Computed values

We ran r2SCAN on Fr2PaF6 (space group P-3m1) and found that its electrons per atom (filled shells, Pa 6d) is 1.2, its band centre from the valence band top (filled shells, Pa 6d) is -7.30 eV, its electrons per atom (filled shells, Pa 5f) is 1.8, its band centre from the valence band top (filled shells, Pa 5f) is -2.65 eV, its electrons per atom (filled shells, F 2p) is 5.5 and its band centre from the valence band top (filled shells, F 2p) is -6.42 eV.
We ran r²SCAN+rVV10 on ScGdCs₂Se₄ (space group P-3m1) and found that its electrons per atom (filled shells, Cs 5p) is 6.0, its band centre from the valence band top (filled shells, Cs 5p) is -8.40 eV, its electrons per atom (filled shells, Gd 5d) is 1.8, its electrons per atom (filled shells, Gd 4f) is 7.1, its band centre from the valence band top (filled shells, Gd 4f) is -4.22 eV and its electrons per atom (filled shells, Sc 3d) is 1.5.
When SnIn₂Zn₂ (space group P4/mbm) is calculated with r2SCAN, the electrons per atom (filled shells, Sn 5s) is 1.6, the band centre from the Fermi level (filled shells, Sn 5s) is -6.82 eV, the electrons per atom (filled shells, Sn 5p) is 2.7 and the band centre from the Fermi level (filled shells, Sn 5p) is -3.26 eV.
When Sm2Ni2In (space group Cmmm) is calculated with r2SCAN, the electrons per atom (filled shells, In 5p) is 2.2 and the band centre from the Fermi level (filled shells, In 5p) is -1.88 eV.
We ran r2SCAN on Sn₂Ni₉Ti (space group P4/mmm) and found that its electrons per atom (filled shells, Sn 5p) is 3.0 and its band centre from the Fermi level (filled shells, Sn 5p) is -4.61 eV.
When Ba2V2Te2O11 (space group P21/m) is calculated with r2SCAN, the electrons per atom (filled shells, Ba 5p) is 5.9, the band centre from the valence band top (filled shells, Ba 5p) is -10.29 eV, the electrons per atom (filled shells, V 3d) is 3.0, the band centre from the valence band top (filled shells, V 3d) is -2.95 eV, the electrons per atom (filled shells, Te 5s) is 1.4 and the band centre from the valence band top (filled shells, Te 5s) is -7.80 eV.
When RbHf2(PO4)3 (space group R-3c) is calculated with r2SCAN, the electrons per atom (filled shells, Rb 4p) is 6.0, the band centre from the valence band top (filled shells, Rb 4p) is -8.27 eV, the electrons per atom (filled shells, Hf 5d) is 1.7, the band centre from the valence band top (filled shells, Hf 5d) is -3.95 eV, the electrons per atom (filled shells, P 3p) is 1.0 and the band centre from the valence band top (filled shells, P 3p) is -5.04 eV.
We ran r2SCAN on HfLa₂N₂Se₂ (space group I4/mmm) and found that its electrons per atom (filled shells, N 2p) is 4.1, its band centre from the valence band top (filled shells, N 2p) is -2.44 eV, its electrons per atom (filled shells, Se 4p) is 4.6 and its band centre from the valence band top (filled shells, Se 4p) is -2.65 eV.
When Ga₂PdCaGe (space group Imm2) is calculated with r2SCAN, the electrons per atom (filled shells, Pd 4d) is 9.3, the band centre from the Fermi level (filled shells, Pd 4d) is -3.28 eV, the electrons per atom (filled shells, Ga 4s) is 1.1, the band centre from the Fermi level (filled shells, Ga 4s) is -7.05 eV, the electrons per atom (filled shells, Ga 4p) is 2.4 and the band centre from the Fermi level (filled shells, Ga 4p) is -3.52 eV.
When NH4AgBr3 (space group P-4m2) is calculated with r2SCAN, the electrons per atom (filled shells, Br 4p) is 5.5 and the band centre from the Fermi level (filled shells, Br 4p) is -1.95 eV.
When CuRb₅As₂ (space group P6₃/mmc) is calculated with r²SCAN+rVV10, the electrons per atom (filled shells, Rb 4p) is 6.0, the band centre from the valence band top (filled shells, Rb 4p) is -12.56 eV, the electrons per atom (filled shells, Cu 3d) is 9.8, the band centre from the valence band top (filled shells, Cu 3d) is -2.09 eV, the electrons per atom (filled shells, As 4s) is 1.8 and the band centre from the valence band top (filled shells, As 4s) is -9.31 eV.
We ran r2SCAN on Ga₂FeSc₆ (space group P-62m) and found that its electrons per atom (filled shells, Sc 3d) is 1.8, its band centre from the Fermi level (filled shells, Sc 3d) is -1.27 eV, its electrons per atom (filled shells, Fe 3d) is 6.8, its band centre from the Fermi level (filled shells, Fe 3d) is -2.22 eV, its electrons per atom (filled shells, Ga 4s) is 1.3 and its band centre from the Fermi level (filled shells, Ga 4s) is -6.21 eV.